[DD-PBE0 on HSE06 geometries] α-aluminum(III) oxide (space group R-3c, #167), Cu_i-Ca_Al associate, charge +1, spin 1/2, about C1 symmetry, nucleus: O with 4 Al at 1.89 to 2.09 Å and 1 Cu at 2.03 Å, 2.03 Å from the atom with the most spin: isotropic hyperfine interaction with the oxygen-17 nucleus = -11.1 MHz, anisotropic ¹⁷O hyperfine coupling constant b (A∥ = a + 2b) = -5.72 MHz, ¹⁷O quadrupolar coupling constant CQ = 2.51 MHz, Voronoi spin population of the atom = 0.024 electrons
[DD-PBE0 on HSE06 geometries] orthorhombic HfO2 (hafnium(IV) oxide) (space group Pca21, #29), Zr_Hf-Ti_Hf associate, charge -2, spin 1, about C1 symmetry, nucleus: O with 1 Zr at 2.03 Å, 1 Hf at 2.04 Å and 1 Ti at 2.15 Å, 2.15 Å from the atom with the most spin (remark: the electron may be partly the host's own): isotropic hyperfine interaction with the oxygen-17 nucleus = 3.68 MHz, anisotropic ¹⁷O hyperfine coupling constant b (A∥ = a + 2b) = -0.28 MHz, Voronoi spin population of the atom = 0.033 electrons
[HSE06] monoclinic ZrO2 (space group P21/c), Cl on O's site next to Y on Zr's site, charge +1, spin 1/2, on the O site with 3 Zr at a mean 2.09 Å, about C1 symmetry, nucleus: O with 3 Zr at 2.04 to 2.18 Å, 2.65 Å from the atom with the most spin (remark: this charge is never the stable one): isotropic hyperfine interaction with the oxygen-17 nucleus = -8.52 MHz, anisotropic ¹⁷O hyperfine coupling constant b (A∥ = a + 2b) = -8.18 MHz, ¹⁷O quadrupolar coupling constant CQ = -0.87 MHz, quadrupole asymmetry parameter = 0.53, Voronoi spin population of the atom = 0.046 electrons, s contribution to the site's PAW-sphere spin magnetisation = 0.001 electrons
[HSE06] HfZrO4 (space group Pc), Ti on Hf's site next to interstitial H, polar orthorhombic phase, Hf and Zr in alternate (001) planes, charge -2, spin 1/2, about C1 symmetry, nucleus: O with 1 Ti at 2.13 Å, 2 Zr at 2.14 to 2.25 Å and 1 Hf at 2.23 Å, 2.13 Å from the atom with the most spin: isotropic hyperfine interaction with the oxygen-17 nucleus = 2.83 MHz, anisotropic ¹⁷O hyperfine coupling constant b (A∥ = a + 2b) = -1.82 MHz, ¹⁷O quadrupolar coupling constant CQ = -0.79 MHz, quadrupole asymmetry parameter = 0.67, Voronoi spin population of the atom = 0.014 electrons